## AlSb in #216, (110) facet, t<sub>film</sub> = 6.5 Å
r2SCAN results
surface energy: 0.69 J/m2

## NiAs-type SnCu, point defect Vac<sub>Sn</sub><sup>0</sup>, supercell size: 32 atoms, chemical potential limit: Cu-rich
PBE results
remark: doubtful: it includes the strain energy of another functional's geometry
formation energy: 1.63 eV

## CuPt-ordered InGaSb<sub>2</sub>, (11-20) facet, t<sub>film</sub> = 4.5 Å
r2SCAN results
mean distance to the nearest neighbour: 2.664 Å
distance between the film's outermost nuclei: 3.047 Å
shortest distance between two atoms: 2.610 Å

## ZnGeCSe in #160, (11-20) facet, t<sub>film</sub> = 7.1 Å
PBE results
ionization potential: 4.92 eV

## SnSiO<sub>4</sub> in #7, point defect O<sub>i</sub><sup>0</sup>, pure-element reservoirs, 24-atom supercell
PBEsol results
formation energy: 1.22 eV

## NbS2Br2 in P-1
HSE06@PBE results
calculated smallest direct gap: 2.392 eV

## Mg2AgCuAs2 in P-4m2
PBE results
lattice constant a: 4.061 Å
lattice constant c: 6.630 Å

## TaNb<sub>2</sub>Al<sub>9</sub> in #71
LDA results
density of states within about 0.4 eV of the Fermi level: 0.178 states/eV per atom

## CuPt-ordered InGaAs<sub>2</sub> in #160, (11-20) facet, t<sub>film</sub> = 8.4 Å
LDA results
electron affinity: 4.20 eV

## ZnO in P42/mnm, (100) surface, 8.3 Å film
WC results
remark: doubtful: it includes the strain energy of another functional's geometry
surface energy: 0.88 J/m2

## wurtzite ZnS in P63mc, (10-10) surface, 6.6 Å film
PBE results
electron affinity: 3.52 eV
measured: ZnS (cubic, F-43m): electron affinity 3.9 eV (298 K)

## HfNi<sub>4</sub>P<sub>2</sub> in #136
r2SCAN results
volume: 11.9 Å³/atom

## BaSrTi2O6 in P4/mmm
HSE06 results
calculated band gap: 3.16 eV
measured: Ba0.5Sr0.5TiO3 (alloy, Pm-3m): optical gap 3.05 eV (film, spin-coated at 5500 rpm on Si, annealed at 850 C, Tauc plot from reflectance)

## WGeSi in I4mm
r2SCAN+D3(BJ)-ATM results
density of states at the Fermi level: 0.075 states/eV per atom

## Ba<sub>2</sub>MnSnO<sub>6</sub> in #164
AM05+U results
volume: 15.4 Å³/atom

## Y<sub>3</sub>ScO<sub>6</sub> in #146, point defect Cd<sub>Y</sub> (site 3 of 3), on 1 of 9 sublattice sites
MACE-MPA-0 (machine-learned potential) results
substitution energy: 6.83 eV

## Re<sub>2</sub>C in #194, (10-10) facet, t<sub>film</sub> = 7.4 Å
r2SCAN results
density of states within about 0.2 eV of the Fermi level: 0.542 states/eV per atom

## α-MnTe in #194, (11-20) facet, t<sub>film</sub> = 8.4 Å
LDA results
remark: not the ground state
magnetic moment: 2.06 μB/atom

## Mg<sub>3</sub>Cu<sub>2</sub>As<sub>2</sub>Te in #123
TPSS results
density of states within about 0.4 eV of the Fermi level: 0.325 states/eV per atom

## Sn<sub>4</sub>Se<sub>5</sub>S<sub>3</sub> in #8
LDA results
remark: doubtful: it includes the strain energy of another functional's geometry
energy of mixing from SnS2 and SnSe2 in the Fd-3m structure: 3.015 meV/atom

## Mg2PCl in P3m1, neutral P vacancy, 36-atom cell
PBE+D3 results
remark: doubtful: a missing or small moment may come from starting with too little spin, or none
net spin moment of the cell: 0.000 μB
largest spin moment on one atom: 0.000 μB

## Zr<sub>2</sub>CN in #129, point defect C<sub>N</sub><sup>0</sup>, 32-atom supercell
PBEsol results
mean outward shift of the defect site's first shell of neighbours: -0.012 Å
largest shift of a host atom: 0.024 Å

## InAl<sub>3</sub>O<sub>6</sub> in #146, point defect Ge<sub>Al</sub> (site 1 of 3), on 1 of 12 sublattice sites
SCAN results
remark: doubtful: it includes the strain energy of another functional's geometry
substitution energy: 6.83 eV

## MoSeTe in #186, two-dimensional structure, layer number N = 1
HSE06 results
remark: doubtful
electron affinity: 3.26 eV